Task: estimate the RPBE at r²SCAN's lattice result for the fluorine interstitial complexed with sulfur at the nitrogen position in α-gallium nitride (charge 0, Cs symmetry, local vibrational mode: the 2nd highest of 7, mostly of atoms other than the defect's F) (remark: may lie within the host's longitudinal optical band).
Answer: harm. freq. 769 cm^-1

Task: estimate the RPBE result for In diffusion in bulk bcc Mo (remark: the same calculation in r2SCAN missed its lab check).
Answer: Em of the substitutional In–Mo vacancy pair 1.46 eV

Task: estimate the optB88-vdW//rev-vdW-DF2 result for the reaction Ti(CH3CH(CH3)O)* → Ti(CH3CH(CH2)O)* + H* on Si/Ti-terminated C54-TiSi2(131) (axes a < b < c) (remark: the same calculation in rev-vdW-DF2 missed its lab check; the barrier may be too low, as DFT didn't follow the whole path).
Answer: forward activation barrier from the adsorbed reactant 0.64 eV

Q: What does ωB97M-V//ωB97X-D3(BJ) give for the reactant complex of the gas-phase protolysis B(CH3)3 + CH3CH2OH → B(CH3)2(OCH2CH3) + CH4 (singlet) (remark: not checked against measurements)?
A: The H − H(separated reactants) at 298 K is -23.5 kJ mol⁻¹.

Q: What does RPBE on rescaled PBEsol geometries give for the Si impurity on the (111) surface of cubic cobalt (Co) in Fm-3m (referenced to silicon replacing a surface-layer cobalt atom in the middle of the terrace, one solute per 7.3 Å of step, on unreconstructed vicinal (332) with terraces of width 11.3 Å and close-packed B steps exposing triangular microfacets) (remark: not checked against measurements)?
A: The site energy for substitution of a step-edge Co atom is -0.11 eV, the site energy for substitution of a top-layer Co atom at the foot of the step is 0.39 eV, the energy of the adatom site at the step, with the extra Co atom at its bulk chemical potential is 0.42 eV and the site energy of the solute adsorbed on the terrace, with a bulk reservoir for the extra cobalt atom is 1.21 eV.

Q: What does DD-r²SCAN give for gallium at the aluminum position complexed with carbon at the aluminum position in alpha-alumina (energetically preferred configuration in each charge state) (remark: the supercell may bias an open shell's anisotropy; not checked against measurements)?
A: The strain derivative of the defect formation energy, dE_f/dε, for biaxial tension in the (001) plane, q = +3, EF at the VBM is 119 meV/%, the lowest slope of formation energy vs. tensile strain among defect orientations, uniaxial stress along [100], charge +3, Fermi level at the valence band maximum is 38 meV/% and the strain coefficient of the formation energy (tension positive) for uniaxial loading along [100] with free lateral relaxation, most positive over orientations, charge +3, Fermi level at EV is 50 meV/%.

Task: estimate the r2SCAN result for a Ga atom (neighbours O at 1.84, 1.84 and 1.85 Å; H at 1.67 Å; nearest metal Zn at 3.04 Å; 1.67 Å from the defect) at an O vacancy holding one H (charge +1; as H on metal; the missing O was bonded to 1 Ga and 2 Zn; nearest metals Ga at 1.7 Å, Zn at 1.9 Å, Zn at 2.1 Å, Ga at 3.2 Å and Zn at 3.2 Å) in amorphous GaZnO_x (Ga/Zn = 1/5) (remark: not checked against measurements; a learned potential made the glass; without the cell's charged background, about 0.2 eV higher per unit of positive charge; with the core hole its sign may differ).
Answer: initial-state Ga 1s binding energy relative to the average for gallium in the defect-free film 0.69 eV and initial-state gallium 1s core-electron binding energy minus that of the same atom without the defect 0.80 eV

Q: What does r2SCAN give for an excess Rh atom in non-crystalline GeO2 (q = +2, ensemble mean over amorphous models, lowest-energy site in each) (remark: this method missed its lab check; a learned potential made the glass)?
A: The d_min(Rh–X), X = any neighbouring atom is 2.04 Å.

Q: What does binary-encounter-Bethe (BEB) theory on G0W0 levels//ωB97X-D3(BJ) give for gaseous SbH3 (name: antimony trihydride) (remark: not checked against measurements)?
A: The kiz (Maxwellian, Te = 2 eV) is 2.8e-16 m³/s, the kiz (Maxwellian, Te = 3 eV) is 2.1e-15 m³/s, the kiz (Maxwellian, Te = 5 eV) is 1.2e-14 m³/s and the kiz (Maxwellian, Te = 10 eV) is 5.6e-14 m³/s.

Q: What does RPBE on rescaled rev-vdW-DF2 geometries give for substitutional Rh at the Co site 2.1 Å below the Al/Co-terminated CoAl(110) surface (remark: the same calculation in rev-vdW-DF2 missed its lab check on pure metals)?
A: The reaction energy for substituting Rh for Co, consuming solid Rh and forming ferromagnetic solid Co is -0.86 eV and the energy of the impurity at this site relative to the same kind of site 4.1 Å deep (negative means more stable here) is -0.03 eV.

Q: What does r²SCAN with a full core hole give for an O atom (neighbours Ga at 1.82 Å (which has 4 O), Ga at 1.91 Å (5 O), In at 2.12 Å (6 O)) in amorphous In-Ga oxide (In:Ga = 1:2) (defect-free, quenched sample 6, 1 eV broadening, energy scale calibrated to ZnO's measured peak) (remark: not checked against measurements; a learned potential made the glass)?
A: The O K-edge absorption intensity at the top of peak 1 of 3 (as a cross section) is 0.81 Mb, the O K-edge XANES peak height (absolute cross section, 2nd of 3 peaks) is 1.01 Mb and the O K-edge XANES peak cross-section (peak 3 of 3) is 0.41 Mb.

Task: estimate the RPBE on r²SCAN geometries result for Bi migration by the vacancy mechanism in Cu in Fm-3m (on Cu's site, paired with a vacancy of Cu) (remark: not checked against measurements).
Answer: migration barrier in all three dimensions 0.77 eV, highest transition-state energy among the impurity hops, referenced to the ground-state impurity–vacancy complex 0.24 eV and Eb(solute–vacancy), with Eb > 0 for attraction 0.53 eV

Q: What does G₀W₀@r²SCAN + r²SCAN relaxation energies give for fluorine at the phosphorus position in cubic Al3GaP4 in P-43m (ordered alloy) (remark: not converged with the cell's size; not checked against measurements)?
A: The (2+/0) transition level above the valence band is 1.21 eV.

Q: What does HSE06-D3(BJ)//r²SCAN+rVV10 with a CCSD(T) cluster correction give for the etch step (*Ge)2(*GeH)Ge• + CH3Cl(g) → (*Ge)2(*GeH)GeCl + CH3(g) (the dangling bond taking Cl from CH3Cl) on Ge(100)(2×1) with two H atoms per dimer (one on each Ge) (1.28 nm² supercell) (remark: this method missed its lab check on barriers; semilocal DFT tends to lower or remove radicals' barriers)?
A: The forward barrier from the adsorbed state is 0.78 eV, the transition-state energy relative to the separated reactants is 0.51 eV, the ΔE‡_rev (adsorbed products → TS) is 0.63 eV and the overall energy barrier (largest increase from any state to a subsequent one, including desorption) is 0.78 eV.

Q: What does RPBE give for Si• with Ge, O and Si back bonds near the interface of HfO2/SiO2 on Si0.75Ge0.25(001) coherently strained to Si (0.6 Å into the Si0.75Ge0.25 from interface 1, the upper (001) face of Si0.75Ge0.25 against SiO2, total charge 0, reaction: Si• + H2 → Si-H + H) (remark: one path at one site in one model; the same calculation in HSE06 missed its lab check)?
A: The asymptotic reaction energy (separated reactants to separated products) is 1.28 eV.

Task: estimate the PBEsol ΔSCF on r²SCAN+rVV10 geometries result for a surface Al atom (bonded to 3 N, and to C of the adsorbate; 1.7 Å below the adsorbate-free surface's top heavy atom; Al-N 1.90 to 1.91 Å, Al-adsorbate C 2.08 Å) beside intact adsorbed GaMe3 on AlN(0001), with three F for every four top Al atoms (coverage 1.00 per nm²) (remark: its lab check passed, but had no case like this; the slab has an unscreened polarization field; the slab's own field lowers the top's lines by roughly 0.55 eV against the substrate's; at best metastable, as a reacted form is lower; a bond of the surface opens).
Answer: Al 2p3/2 relative binding energy (substrate line set to zero) -0.14 eV